First-principles data

crystal & space group & method & result \\
\hline
CeBa$_{6}$O$_{8}$ & Fm$\bar{3}$m, No. 225 & HSE06 hybrid DFT & formation energy -2.8 eV per atom \\
V$_{2}$TiO$_{6}$ & Cm, No. 8 & r2SCAN+U & volume 11 Å³ per atom \\